Simulation summary

We ran DFT-r2SCAN on Pb2Ge(SeO3)4 (space group P21/c) and found that its shear modulus is 28 GPa and its Young's modulus is 68 GPa.
We ran DFT-r2SCAN on Li10 Lu10 O19 (space group Imm2) and found that its shear modulus is 62 GPa and its Young's modulus is 157 GPa.
We ran r²SCAN+rVV10 on K1 N2 Ta1 (space group R-3m) and found that its shear modulus is 102 GPa and its Young's modulus is 247 GPa.
We ran DFT-r2SCAN on Ni1 Pt1 W1 (space group P21/m) and found that its shear modulus is 103 GPa and its Young's modulus is 276 GPa.
We ran r²SCAN+rVV10 on La2 Pb4 Sn1 Te9 (space group C2/m) and found that its shear modulus is 13 GPa and its Young's modulus is 34 GPa.
When Cr1 Ga2 S4 (space group I-4) is calculated with DFT-r2SCAN, the shear modulus is 22 GPa and the Young's modulus is 56 GPa.
We ran DFT-r2SCAN on B1 Be2 N4 P1 (space group C2221) and found that its shear modulus is 198 GPa and its Young's modulus is 472 GPa.
When Hf2 P1 S2 (space group R-3m) is calculated with r²SCAN+rVV10, the shear modulus is 34 GPa and the Young's modulus is 84 GPa.
When As1 Br1 Zn2 (space group I-42d) is calculated with r²SCAN+rVV10, the shear modulus is 17 GPa and the Young's modulus is 45 GPa.
We ran DFT-PBEsol on Ga6 K1 Pt1 (space group P4/mmm) and found that its shear modulus is 26 GPa and its Young's modulus is 69 GPa.
When Cu1 Ga1 Gd1 Ge24 P5 Si32 (space group P1) is calculated with DFT-r2SCAN, the shear modulus is 57 GPa and the Young's modulus is 138 GPa.
We ran DFT-r2SCAN on Ga1 O3 Ti1 (space group C2/m) and found that its shear modulus is 67 GPa and its Young's modulus is 177 GPa.
We ran r²SCAN+rVV10 on Be2 I5 Rb1 (space group P31m) and found that its shear modulus is 8 GPa and its Young's modulus is 19 GPa.
We ran DFT-r2SCAN on Ni3GeN (space group Pm-3m) and found that its shear modulus is 44 GPa and its Young's modulus is 122 GPa.
When LiCa2ICl3F (space group P-1) is calculated with r²SCAN+rVV10, the shear modulus is 6 GPa and the Young's modulus is 17 GPa.
We ran r²SCAN+rVV10 on Al2 Bi1 Sb1 (space group I-42d) and found that its shear modulus is 29 GPa and its Young's modulus is 74 GPa.
When Cr7 Ga1 N32 Ta1 Zn23 (space group Cm) is calculated with DFT-r2SCAN, the shear modulus is 69 GPa and the Young's modulus is 182 GPa.
We ran r²SCAN+rVV10 on Ga1 Hf1 Sc1 Se4 (space group P21/m) and found that its shear modulus is 22 GPa and its Young's modulus is 54 GPa.
When C4 N4 S3 (space group Pbcn) is calculated with r²SCAN+rVV10, the shear modulus is 8 GPa and the Young's modulus is 21 GPa.
We ran DFT-r2SCAN on MnIr2 (space group Cmcm) and found that its shear modulus is 117 GPa and its Young's modulus is 303 GPa.
When Al2V3O8 (space group P43212) is calculated with DFT-r2SCAN, the shear modulus is 76 GPa and the Young's modulus is 200 GPa.
We ran DFT-r2SCAN on HfVGe (space group I4/mmm) and found that its shear modulus is 89 GPa and its Young's modulus is 220 GPa.
When O2 S1 Th2 (space group P-3m1) is calculated with DFT-r2SCAN, the shear modulus is 66 GPa and the Young's modulus is 174 GPa.
We ran r²SCAN+rVV10 on Bi1 Hf1 Na1 Ta4 (space group P4/nmm) and found that its shear modulus is 27 GPa and its Young's modulus is 71 GPa.